Crystal; System; Functional; Remark; Bader charge of Ni [e]; net magnetic moment (spin) [Bohr magnetons]
additional nickel atom in the amorphous Zr2Al2O7 matrix; charge +3, mean over cells' lowest sites; r²SCAN; a learned potential made the glass; 1.40; 1
interstitial Ni atom in organosilicate glass (SiCOH) with a single methyl group per Si; charge -1, mean over cells' lowest sites; r²SCAN; the glass is a bond-switching model; 0.19; 1